First-principles data

At the MS0 level, SiGeO4 (space group #82) ((1,1) superlattice) (remark: doubtful) shows a harmonic mean of the directional hole effective masses of 5.011 m_0.